{"compound": "a-SiO2 with an OH site density of 4.1 sites/nm²", "system": "methoxo(methyl)bis(methylcyclopentadienyl)hafnium adsorbed on a full inhibitor layer of trimethoxy(propyl)silane (bound by Si(nPr)(OMe)3 + H* → SiC5H13O2* + CH4O; 2.8 per nm²), 1.45 nm² periodic slab model", "method": "transition-state theory on HSE06-D3(BJ)//r²SCAN+rVV10", "remark": "not checked against measurements; one patch of a glass that a learned potential made; the slab has a lower form; with estimated vibrations", "log10 k_des (k_des in s⁻¹) for desorption of the intact molecule at 150 °C": 11.2, "log10 k_des (k_des in s⁻¹) for desorption of the intact molecule at 250 °C": 12.6}
{"compound": "bare RuAl(110)", "system": "surface Ru atom (bonded to H, 6 Al and 4 Ru; level with the adsorbate-free surface's top heavy atom; one of 2 alike) beside reacted SiH3Cl (split into SiH (on Ru), 2 × H (on Ru) and Cl (on Al and Ru)), coverage 1.00 per nm²", "method": "RPBE ΔSCF on r²SCAN+rVV10 geometries", "remark": "its lab check passed, but had no case like this; its calibration, in a metal, may not carry over; other products may be lower", "Ru 3d5/2 core-level binding energy (CLBE, Fermi-level reference, aligned to one measured peak) [eV]": 278.65}
{"compound": "Mo/o-Hf0.5Zr0.5O2/Mo stack in short circuit ((001)-oriented Pca2_1 film, (110)-oriented metal)", "system": "8 cation layers thick, ordered alloy, bcc Mo strained to match the film, abrupt interfaces, single domain, polarization relative to cubic fluorite, 1/2 extra N per outermost cation at the top interface, P pointing away from that interface", "method": "r²SCAN+rVV10", "remark": "not checked against measurements", "shift in the top-electrode electron injection barrier, referenced to the stoichiometric interface [eV]": -0.12}
{"compound": "non-crystalline In–Ga–Zn oxide with [In]:[Ga]:[Zn] = 1:2:1", "system": "Ga atom (neighbours O at 1.80, 1.85, 1.85 and 1.93 Å; nearest metal In at 2.92 Å; 2.48 Å from the defect) at an O vacancy (charge +2; the missing O was bonded to 1 In and 2 Ga; nearest metals Ga at 2.1 Å, In at 2.4 Å, Ga at 2.5 Å, Ga at 3.2 Å and Ga at 3.4 Å)", "method": "HSE06 on r²SCAN geometries", "remark": "such values missed their lab check; a learned potential made the glass", "C_Q(⁷¹Ga) [MHz]": 23.8, "quadrupolar asymmetry parameter ηQ": 0.59}
{"compound": "F-terminated Si(100)-(2×1), one F per dimer atom", "system": "etch step (*Si)2GeF2 + HF(g) → (*Si)GeF3 + *SiH (HF breaking the Ge-Si back bond; once the site has reacted with 1 F2; Ge in place of the reacting Si atom), in-plane supercell area: 1.18 nm2", "method": "ωB97M-V//r²SCAN+rVV10 with a CCSD(T) cluster correction", "remark": "r2SCAN+rVV10 missed its lab check on barriers", "barrier height measured from the adsorbed state [eV]": 2.19, "transition-state energy relative to the separated reactants [eV]": 1.85, "transition-state energy relative to the final state, ETS − EFS [eV]": 2.07, "highest overall barrier between any state and a later state on the energy profile [eV]": 2.19}
{"compound": "aq. reaction producing GeH4 + GeF(OH)(GeH3)2 from H2O + GeF(GeH3)3", "system": "1 M undissociated species in pure water, implicit solvent only", "method": "r²SCAN-D4/SMD//B3LYP-D4", "remark": "checked against only a few measurements", "free energy of reaction ΔGr (T = 25 °C) [kJ mol⁻¹]": -12.2}
{"compound": "a-InZnO (In:Zn = 1:3)", "system": "Zn atom (bonded to 4 O; 3.50 Å from the defect) at an O vacancy holding one H (charge +1; as H on metal; the missing O was bonded to 1 In and 3 Zn; nearest metals In at 1.9 Å, Zn at 2.0 Å, Zn at 2.0 Å, Zn at 2.3 Å and Zn at 3.4 Å)", "method": "r²SCAN", "remark": "such values missed their lab check; a learned potential made the glass; includes a lasting rearrangement of the glass; the sign means little, as η is near 1", "electric quadrupole interaction constant C_Q(⁶⁷Zn) [MHz]": 9.9, "quadrupolar asymmetry parameter ηQ": 0.99}
{"compound": "t-phase ZrO2 (space group P42/nmc)", "system": "in-plane lattice fixed to the polar phase's (111) plane at +1% biaxial strain, most stable orientation of this phase", "method": "GGA-PBEsol", "remark": "not checked against measurements", "⟨ε∞⟩": 5.56}